DFT results

DFT-PBEsol predicts that Co diffusion along the Σ13 (31-40)[0001] symmetric tilt grain boundary in hcp Ru (remark: the same calculation in r2SCAN missed its lab check) has a segregation energy relative to the most stable site in bulk Ru (negative = favourable) of -0.50 eV.
RPBE gives Cu diffusion along the coincidence interface of Ru(0001) with TiN(001) (16:11 coincidence cell, rotation angle 4.3°, TiN strained by 3.1% and -0.2%) (remark: the same calculation in r2SCAN missed its lab check; an idealized interface) a segregation energy relative to the most stable site in bulk Ru (negative = favourable) of -1.22 eV.